DFT results

amorphous HfO2 with 6.7 OH per 100 Å² of surface, reaction O-H* + Hf(OtBu)4 → O-Hf(OtBu)3* + tBuOH (Hf(OtBu)4 = tetrakis(tert-butoxo)hafnium) at a full inhibitor layer of aniline (bound by aniline + OH* → C6H6N* + H2O; 4.2 per nm²), 1.19 nm² cell, gas at 10 Pa by transition-state theory on optB88-vdW//r2SCAN+rVV10 (remark: not checked against measurements; a surface atom is drawn up, over an unknown barrier; an unconfirmed saddle; one patch of a glass that a learned potential made; with estimated vibrations) -> log10 of the reverse rate constant in s⁻¹ at 250 °C 10.4, log10 of the reaction probability per surface collision at 250 °C -20.4
Si(100)(2×1) with two Cl atoms per dimer (one on each Si), etch step (*Si)2(*SiCl)SnCl + HCl(g) → (*Si)2SnCl2 + *SiHCl (HCl breaking the Sn-Si dimer bond; Sn in place of the reacting Si atom), 1.18 nm² cell by rev-vdW-DF2//r2SCAN+rVV10 (remark: not checked against measurements) -> adsorption energy ΔE_ads of the unreacted species (more negative = more strongly bound) -0.19 eV, ΔE_rxn from isolated reactants to product 0.13 eV
bare Ru(0001) slab, reaction [C2H2N3]H* + Ru(EtCp)2 → [C2H2N3]Ru(EtCp)* + EtCpH (Ru(EtCp)2 = bis(ethylcyclopentadienyl)ruthenium) at a full inhibitor layer of 1,2,4-triazole (bound by triazole → C2H3N3*; 3.8 per nm²), less one molecule per cell,, 1.57 nm² cell, gas at 10 Pa by transition-state theory on rev-vdW-DF2//r2SCAN+rVV10 (remark: not checked against measurements; an unconfirmed saddle; the separated products may be too high; with estimated vibrations) -> log10(net TOF / s⁻¹) at 150 °C, without competing reactions -18.1, log10(net TOF / s⁻¹) at 250 °C, without competing reactions -15.0, log10(net TOF / s⁻¹) at 350 °C, without competing reactions -12.8
amorphous InGaZnO4 of low density (5.24 g/cm³), In atom (bonded to 5 O at 2.10 to 2.19 Å), defect-free, quenched sample 5 by HSE06 on r2SCAN geometries (remark: such values missed their lab check, which had only other elements; a learned potential made the glass) -> quadrupole coupling constant C_Q of ¹¹⁵In -156 MHz
Co native oxide surface model: wurtzite CoO(0001), 5.7 OH/nm², all bridging, butylphosphonic acid adsorbed, 1.40 nm² cell, gas at 10 Pa by transition-state theory on r2SCAN+rVV10 (remark: not checked against measurements) -> log10 θ_mol,eq (fractional, non-reactive) at 250 °C 0.0
gas-phase dissociative ionization e⁻ + As(vinyl)3 → As(vinyl)2 + C2H3⁺ + 2 e⁻ by r2SCAN-D4//ωB97X-D3(BJ) (remark: not checked against measurements) -> thermodynamic threshold energy at 0 K 11.28 eV
the gas-phase reaction W(NEtMe)5 → WH(NEtMe)4 + MeN=CHMe by PBE0-D3(BJ) (remark: not checked against measurements) -> reaction enthalpy at 298 K 110.9 kJ/mol, reaction entropy at a temperature of 298 K and a pressure of 1 bar 204 J/(mol K)
InGaZnO4 (space group R3m) doped with 1.4×10²¹ cm⁻³ Sn on 11.1% of the Ga sites, crystal with Ga and Zn in separate layers, periodic array of neutral dopants, at the undoped r2SCAN lattice, no spin-orbit coupling by HSE06 on r2SCAN geometries (remark: this method missed its lab check) -> Fermi energy referenced to the VBM 4.026 eV, doping-induced increase in optical bandgap 1.043 eV, conduction-electron optical mass m_opt 0.448 mₑ, Drude plasma frequency 2.05 eV
isolated Si⁰–Cd⁰ atom pair, lowest electronic state found, spin-unrestricted by scalar-relativistic r2SCAN -> ⟨S²⟩ at 0.2 Å 2.01, ⟨S²⟩ at 0.25 Å 2.01, ⟨S²⟩ at 0.3 Å 2.01, ⟨S²⟩ at 0.35 Å 0.00, ⟨S²⟩ at 0.4 Å 0.00, ⟨S²⟩ at 0.45 Å 0.00
N on O's site in amorphous In-Ga-Zn oxide (In:Ga:Zn = 3:1:1), at an O site originally bonded to Zn at 1.92 Å, In at 2.06 Å, In at 2.08 Å, Fermi level at the conduction band minimum, against ½N2 and ½O2 by HSE06 (remark: a learned potential made the glass; not checked against measurements, and a related check on crystals missed; one site in one model) -> E_form, charge state +1 5.26 eV, E_form, charge state -1 3.96 eV
β-Si3N4(0001) with 6.0 NH2/nm² and 6.0 NH/nm², gain peak (mostly the N-H stretch of hydrogen-bonded NH bonded to two Si; the lower in wavenumber of 2 such) in the infrared difference spectrum (after less before, reacting groups only, field normal to the surface, 20 cm-1 line width) of the step N-H* + SiMe3Cl → N-SiMe2Cl* + CH4, 1.5 nm² cell by r2SCAN+rVV10 (remark: not checked against measurements; the product may have lower forms) -> gain in integrated IR intensity per cell, taken as that of one line of matching height 89 km/mol
AsIn4P3 (P-43m, cubic), H-on-P substitution (H_{P}), an ordered alloy, with the pure elements as reservoirs by HSE06 (remark: not checked against measurements) -> formation energy (EF = Eg/2) 2.45 eV, lowest-formation-energy charge state at midgap 0.00 e, formation energy at the VBM for charge state +2 1.38 eV, formation energy at the VBM for charge state 0 2.45 eV
otherwise bare Si(001)-(2×1) with one P atom immediately beneath the site, reaction H* + H* → H2(g) (recombinative desorption) at the two atoms of one dimer (Si-H and Si-H), 2.36 nm² cell by transition-state theory on rev-vdW-DF2//r2SCAN+rVV10 (remark: r2SCAN+rVV10 missed its lab check on barriers) -> log10 of the rate constant in s⁻¹ at 400 °C -4.4, log10 of the rate constant in s⁻¹ at 600 °C -0.3, log10 of the rate constant in s⁻¹ at 800 °C 2.3, log10 of the rate constant in s⁻¹ at 1000 °C 4.1
RuO4 on the 0.25 ML fcc-O (2×2) precovered Ir(111) surface, coverage 0.98 per nm², intact by r2SCAN+rVV10 (remark: a bond of the surface opens) -> shortest bond from adsorbate O to surface Ir 1.96 Å, largest change in d(Ru–O) from the free to the adsorbed molecule 0.155 Å
SiO2(101) surface (α-cristobalite) bearing 4.9 OH/nm² as single silanols, reaction O-SiMe3* + SiH(NMe2)3 → O-SiH(NMe2)2* + SiMe3(NMe2) (inhibitor's displacement; following O-H* + SiMe3(NMe2) → O-SiMe3* + HNMe2; the grafted Si is bonded to one O of the surface), 1.63 nm² cell by HSE06-D3(BJ)//r2SCAN+rVV10 (remark: not checked against measurements) -> E_ads of the unreacted molecule (negative = bound) -1.07 eV, reaction energy after desorption of the gaseous product, relative to the separated reactants -0.01 eV, overall reaction energy at the best site found, separated reactants to separated products -0.17 eV, reaction energy to the adsorbed product state, referenced to the separated reactants, before desorption -0.61 eV, E_des of the gaseous product 0.60 eV
wurtzite zinc oxide (P63mc, hexagonal), vacancy–H complex (V_{Zn}–H_{i}), charge +1, spin 1, about Cs symmetry, nucleus: O with 4 Zn at 1.95 to 1.99 Å, 3.04 Å from the atom with the most spin, mean of 2 alike by HSE06 -> ¹⁷O Fermi contact term -1.80 MHz, ¹⁷O anisotropic hfi parameter (A∥ − a)/2 -3.01 MHz, ¹⁷O quadrupole coupling constant -0.68 MHz, quadrupolar asymmetry parameter ηQ 0.29, site spin magnetisation (Voronoi-cell integration) 0.032 electrons, s-projected spin magnetization within the atom's PAW sphere 0.001 electrons